Crystal  Symmetry  Method  Remark  Energy of mixing from SrGa4 and SrMg4 in the I4/mmm structure [meV/atom]
Ga$_7$MgSr$_2$  C222, no. 21  HSE12s  doubtful: the cell and its end members may not have kept one structure  -41.33